Calculated properties

## Ag5Pd4 [C2/m, #12], Pt-for-Pd substitution (next to 8 Ag and 4 Pd), 1 of 16 replaced
PET-OMat-S (machine-learned potential) results
substitutional energy: 0.20 eV